Computed values

When monoclinic ordered W0.5Mo0.5SSe [Cm] is calculated with PBE+D3(BJ), the lowest optical phonon at the zone centre (negative if imaginary) is 117.5 cm⁻¹, the mean electronic relative permittivity is 13.32 and the long-wavelength refractive index (mean over directions) is 3.649.
We ran GGA-PBE on tetragonal TiNiAl2 [I4/mmm] ([001] axis strained uniaxially by +1.5%) and found that its lowest optical phonon at the zone centre (negative if imaginary) is 141.3 cm⁻¹.
When chalcopyrite AgInTe2 is calculated with PET-OMat-S (machine-learned potential), the lowest optical phonon at the zone centre (negative if imaginary) is 28.18 cm⁻¹.
When zinc-blende GaAs ([110] axis strained uniaxially by +3%) is calculated with GFN1-xTB (tight binding), the lowest optical phonon at the zone centre (negative if imaginary) is 199.9 cm⁻¹.